Computed values

[DFT (r2SCAN)] Ca3LaFe4C4 [I4mm], -1.5% biaxial strain in the (100) plane, other dimensions held (remark: without LO-TO splitting): highest-frequency Γ mode without LO–TO splitting = 639 cm^-1
[DFT (r2SCAN)] tetragonal SnC [#136]: cell parameter a = 6.148 Å, cell length c = 3.566 Å, density = 6.442 g/cc, average nearest-neighbour interatomic distance = 2.158 Å, shortest C–neighbor distance in the first coordination shell = 2.158 Å, d_max from C to its first coordination shell = 2.215 Å
[SOGGA] MoTaCN [P31m]: mean density of states in a window of roughly ±0.4 eV centred on EF = 0.204 states/eV per atom
[PET-OMAD-S (machine-learned potential)] tetragonal ordered In₀.₆Al₀.₄P [#119] (remark: without LO-TO splitting): highest-frequency Γ mode without LO–TO splitting = 424 cm^-1
[hybrid DFT (HSE06)] trigonal Al₃In₃Sb₂As₄ [#156], ε_biax = -3% in the (112̄0) plane: minimum optical phonon frequency ω_min at the Γ point (imaginary modes negative) = 29.88 cm^-1
[SG4] tetragonal W₅TiSb₂ [#115]: mean density of states in a window of roughly ±0.2 eV centred on EF = 0.527 states/eV per atom
[DFT (PBEsol)] tetragonal Al₂InN₃ [#119], ε_biax = -0.5% in the (001) plane (remark: without LO-TO splitting): highest-frequency Γ mode without LO–TO splitting = 723 cm^-1
[DFT (r2SCAN)] monoclinic AuAg₂Na₃C₆ [#12]: mean atomic volume = 18 Å³ per atom
[DFT (PBEsol)] rhombohedral Sn₂Pb₃S₂Se₃ [#160], ε_biax = -1% in the (112̄0) plane: minimum optical phonon frequency ω_min at the Γ point (imaginary modes negative) = 35.12 cm^-1
[r2SCAN+rVV10] orthorhombic Ag₈CuCo [#65] (remark: not the ground state): mean density of states in a window of roughly ±0.2 eV centred on EF = 0.266 states/eV per atom, electron spin polarization in an energy window around EF = -3.75 %, max. atomic spin moment ms = 2.004 μ_B
[DFT (PBEsol)] L21 AlCu₂Mn: total magnetic moment per atom = 0.9 μB/atom [measured: saturation moment per atom = 0.9 μB]
[hybrid DFT (HSE06)] tetragonal Sn₃Ge₂Pb [#119]: heat of formation = 0.1 eV per atom
[DFT (r2SCAN)] tetragonal Al₂BeSiP₄ [#121]: static εr = 10
[DFT (PBEsol)] rhombohedral Sn₂AsTe [#166]: cell parameter a = 4.199 Å, cell length c = 21.04 Å, density = 6.821 g/cc, average nearest-neighbour interatomic distance = 2.938 Å
[hybrid DFT (HSE06)] La2PtAgZn4 [Amm2]: mean atomic volume = 21 Å³ per atom
[r2SCAN+rVV10] monoclinic SnSeS₄ [#10] (remark: without LO-TO splitting): highest-frequency Γ mode without LO–TO splitting = 352 cm^-1
[DFT (r2SCAN)] tetragonal Cu₆PdPt [#123], at the lattice parameters of PtNiCu₆: ρph(300 K) in the ab plane = 2.720 μΩ cm, phonon-limited electrical resistivity ρc at 300 K = 2.619 μΩ cm, λep = 0.117, average distance an electron travels between collisions at 300 K = 34.09 nm
[DFT (PBEsol)] orthorhombic SrLi₂GeSe₂S₂ [#42]: bulk modulus K = 39 GPa
[HSE12s] tetragonal Ga₅FeHf [#123], under uniaxial strain of -3.6% in the [100] direction: mean density of states in a window of roughly ±0.2 eV centred on EF = 0.234 states/eV per atom, strain energy Es = 14.46 meV/atom, uniaxial stress (tension positive) = -8.385 GPa
[hybrid DFT (HSE06)] AlP [P-6m2] (remark: doubtful: it includes the strain energy of another functional's geometry): E − EZB = 597.9 meV/atom
[HISS] tetragonal Fr₂GeCl₄ [#139]: mean atomic volume = 35 Å³ per atom
[hybrid DFT (HSE06)] cubic MnSrBaTeO₆ [#216] (remark: not the ground state): computed energy gap = 2.2 eV
[PET-OMat-S (machine-learned potential)] tetragonal Zn₂HgMgSe₄ [#115], ε_biax = -1.5% in the (001) plane: mean atomic volume = 26 Å³ per atom
[DFT (r2SCAN)] CrAu3 [Pm-3m], on the lattice of CrIr3: minimum optical phonon frequency ω_min at the Γ point (imaginary modes negative) = 138.5 cm^-1
[DFT (r2SCAN)] orthorhombic ordered Sn₀.₅Ge₀.₅O₂ [#65], ε_biax = +1.5% in the (001) plane: cell parameter a = 6.533 Å, b = 6.649 Å, cell length c = 3.021 Å, density = 6.462 g/cc, average nearest-neighbour interatomic distance = 1.938 Å, shortest Ge–neighbor distance in the first coordination shell = 1.907 Å
[BEEF-vdW] monoclinic Mg₂Ca₂Sr₂AsP₃ [#8], +0.75% [001]/[010] shear strain: strain energy Es = 0.160 meV/atom, shear stress = 0.266 GPa
[hybrid DFT (HSE06)] tetragonal AlBP₂ [#115], at the lattice parameters of AlBAs₂: computed Eg^dir = 1.599 eV
[DFT (r2SCAN)] Nd2W2O9 [P-1]: total magnetic moment per atom = 0.5 μB/atom
[DFT (LDA)] tetragonal SnCd₂LaGe [#107]: heat of formation = -0.4 eV per atom
[mBEEF] cubic RuNb₃ [#223]: mean density of states in a window of roughly ±0.2 eV centred on EF = 0.675 states/eV per atom
[HSE03] monoclinic Al₂In₂N₃Sb [#5]: computed energy gap = 0.0 eV
[PET-OMat-S+D3(BJ) (machine-learned potential)] trigonal ThK₂Br₆ [#162], under uniaxial strain of +2% in the [112̄0] direction: strain energy Es = 0.633 meV/atom, uniaxial stress (tension positive) = 0.263 GPa